First-principles data

A nitrogen-on-silicon antisite in beta-trisilicon tetranitride in P6₃/m (charge +2, Cs symmetry, local vibrational mode: the highest of 4) was studied in PBEsol at r²SCAN's lattice, where its harmonic wavenumber equals 1198 cm⁻¹.
The etch step (*Ge)2(*GeH)SiH + HCl(g) → (*Ge)(*GeH)SiHCl + *GeH (HCl breaking the Si-Ge back bond; Ge in place of three of the site's Si neighbours) on Si(100)-(2×1), with one H on each dimer atom (1.18 nm² cell) was studied in HSE06-D3(BJ)//r²SCAN+rVV10 (remark: r2SCAN+rVV10 missed its lab check on barriers; a lower path may exist; other bonds change too), where its forward activation barrier starting from the adsorbed reactant equals 1.43 eV, its transition-state energy vs. reactants at infinite separation equals 1.21 eV and its overall energy barrier (largest energy rise from any state to any later state) equals 1.43 eV.
Bismuth substituting for carbon in 4H-carborundum (4H polytype, hexagonal (h) C site, charge +1, no free-carrier scattering, 1e20 defects/cm³) was studied in r²SCAN + T-matrix and Boltzmann transport (remark: this method missed its lab check on dopants that give free carriers; the defect's scattering is probably a little low), where its in-plane (⊥ c) lattice thermal conductivity at 300 K equals 126 W/m-K and its lattice thermal conductivity along the c axis at 300 K equals 114 W/m-K.
the elementary step Al(CH₂CHCH₂)* + * → Al* + CH₂CHCH₂* on CoAl(110) (Al/Co termination) was studied in rev-vdW-DF2 (remark: this method missed its lab check), where its intrinsic activation energy of the surface step, from the adsorbed reactant equals 0.79 eV.
Within B3LYP-D4/C-PCM, the YCl₂(H₂O)-OY(OH)₂(H₂O) cluster model of Y₂O₃ at the third transition state of yttrium–oxygen bond scission by HF₂⁻ in water (3 further explicit waters, etchant at 1 mol/L, a path on which the metal first binds the new group; at this point: 2 H transfers) is found to have an Y-O bond distance (bond to the leaving group) of 2.428 Å and an imaginary frequency magnitude of 1153 cm⁻¹.
gaseous ZrFCl (name: chlorofluorozirconium) was studied in ωB97M-V//ωB97X-D3(BJ) (remark: not a one-electron transition, so may not be a spectrum's first strong band), where its Zr 4d weight in the hole orbital created by vertical ionization equals 89 %, its hole-orbital weight outside the occupied free-atom shells (vertical ionization) equals 8 % and its rms radius of the orbital vacated by ionization without geometry relaxation equals 1.4 Å.
[Ce(SO₄)₂(H₂O)₆]⁻ dissolved in water (tricapped trigonal prismatic, doublet, ligand bound by 3 sulfuryl O; ligand, in any protonation state: sulfate) was studied in ωB97M-V/SMD//B3LYP-D4 with 12 explicit outer waters, where its net intrinsic atomic orbital charge of the outer-sphere water molecules equals 0.00 e.
Within LAK on r²SCAN geometries, a Ga atom (neighbours O at 1.81, 1.86, 1.86 and 1.90 Å; H at 2.18 Å; nearest metal Ga at 2.93 Å; 2.18 Å from the defect) at interstitial H (charge 0; as H on metal; nearest metals Ga at 2.2 Å, In at 2.8 Å, Ga at 2.8 Å, Ga at 3.0 Å and Ga at 3.1 Å) in amorphous indium gallium oxide with an atomic In:Ga ratio of 1:5 (remark: a learned potential made the glass; the structure isn't a minimum in HSE06; the isotropic part lacks core polarization; this form is never the stable one in HSE06) is found to have a ⁶⁹Ga isotropic hyperfine coupling constant of -147 MHz, a smallest-magnitude principal value of the ⁶⁹Ga hyperfine tensor of -138 MHz, a ⁶⁹Ga hyperfine principal value (intermediate in magnitude) of -150 MHz and a largest-magnitude principal component of the gallium-69 hyperfine interaction of -154 MHz.
the gas-phase bond fission of OsS₃ yielding OsS₂ + S was studied in CCSD(T)//ωB97X-D3(BJ) (remark: not checked against measurements; some of this molecule's thresholds have a large triples correction), where its bond dissociation energy D_0 equals 4.91 eV.
Within r²SCAN+rVV10, a tetragonal P4mm PbTiO₃(001) slab between two VN(001) contacts held at the same potential (17 cation planes thick, ending in PbO, rock-salt VN strained to fit the film, abrupt single-domain model, planes counted from the interface that the polarization points away from) (remark: not checked against measurements; the electrode is strained by up to 5.3%) is found to have a mean net Bader charge on the cations of cation layer 7 of 1.42 e, a mean net Bader charge on the cations of cation layer 8 of 2.28 e, a mean net Bader charge on the cations of cation layer 9 of 1.43 e, a mean net Bader charge on the cations of cation layer 10 of 2.28 e, a mean net Bader charge on the cations of cation layer 11 of 1.43 e and a mean net Bader charge on the cations of cation layer 12 of 2.28 e.
Within r²SCAN+rVV10, the band of the Si-H stretch of SiH2 bonded to two Ge (the higher in wavenumber of 2 such; one mode per cell) at the reacting site before the step Cl* + H* → HCl(g) (with both atoms from the first of two neighbouring top atoms that aren't dimerised (SiH-Cl and SiH-H); each site atom also has an outer H) on otherwise H-covered Ge(001)-2×1, with its top layer of Si (2.6 nm² cell) (remark: not checked against measurements; this method's intensities are noisy on Si and Ge, and weak ones by twofold or more) is found to have an out-of-plane IR intensity per cell of 4.4 km/mol.
Within r²SCAN+rVV10, single Re atom on freestanding monolayer h-BN with one B vacancy (remark: this method missed its lab check; a second code binds it more weakly) is found to have an E_b at the lowest-energy site, relative to the free atom (positive = bound) of 9.07 eV and an E_TS − E_free atom for penetration through the sheet of -7.95 eV.